Computed values

formula  space group  theory  result
LuIr2B2  Fddd, No. 70  DFT (r2SCAN)  formation energy -0.8 eV per atom
PbICl  Pnma, No. 62  DFT (r2SCAN)  electronic permittivity by r2SCAN 6.63
LuMnSn  P4/nmm, No. 129  DFT (r2SCAN)  volume 22 Å³ per atom
TaMn4As4F  I-4  hybrid DFT (HSE06)  calculated least direct gap 1.83 eV
TlLu2AsSe2  P-3m1, No. 164  hybrid DFT (HSE06)  calculated least direct gap 2.19 eV
RbAuI2  R-3m, No. 166  DFT (PBE)  calculated band gap 3.0 eV
Bi3ThO4F5  P21/m, No. 11  DFT (r2SCAN)  magnetic moment 0.0 μB per atom
Ba2BiScO6  Fm-3m, No. 225  r2SCANh  volume 15 Å³ per atom
LuYPd2Bi2  P-4m2, No. 115  r2SCAN+rVV10  density 10.26 g/cm³; energy above competing phases 1 meV/atom; cohesive energy 4.83 eV/atom; states at Fermi level 0.01 per eV per atom
LiGaP2S6  P-31c  r2SCAN+rVV10  density 2.78 g/cm³; cohesive energy 3.63 eV/atom
K3Co4F13  I4/mmm, No. 139  PET-OMat, harmonic (on a structure that the potential relaxed and DFT didn't)  lowest optical phonon at Γ (negative if imaginary) by a learned potential 42 cm⁻¹; highest phonon at Γ without the LO shift by a learned potential 707 cm⁻¹; lowest phonon among the waves that double the cell (negative if imaginary) by a learned potential 21 cm⁻¹; most imaginary phonon (negative, or 0 if there is none) by a learned potential 0 cm⁻¹; top of the phonon spectrum by a learned potential 707 cm⁻¹; mean phonon frequency by a learned potential 225 cm⁻¹
L21 ScAu2In  -  DFT (PBE)  formation energy -0.6 eV per atom
K3InP2  Ibam  DFT (r2SCAN)  calculated band gap 1.2 eV
NaIn2GaF6  Fm-3m  DFT (r2SCAN)  volume 15 Å³ per atom
ScMnB4  P6/mmm, No. 191  DFT (r2SCAN)  volume 9 Å³ per atom
TlPO4  Cmcm, No. 63  DD-r2SCANH with spin-orbit coupling  calculated band gap 3.8 eV